Calculated properties

Sc₃Al [No. 71] by r2SCAN meta-GGA => atomic volume 22 A^3/atom
InIrSe₃ [No. 148] by r2SCAN+rVV10 => atomic volume 24 A^3/atom